Crystal	Symmetry	Case	Functional	Remark	Highest phonon wavenumber at q = 0 (without LO–TO splitting) [cm^-1]
ordered Al0.75In0.25P	No. 215	+1% biaxial strain in (001), no Poisson relaxation	SevenNet-l3i5 (machine-learned potential)	without LO-TO splitting	383
NaCa2V3O10	P4/mmm	-	MACE-MPA-0 (machine-learned potential)	without LO-TO splitting	999
Fe3 Ni5	No. 25	-	PET-OMat-S (machine-learned potential)	without LO-TO splitting	294
ordered W0.5Mo0.5Te2	-	2D slab, in-plane εxx = εyy = +1%	SevenNet-l3i5 (machine-learned potential)	without LO-TO splitting	259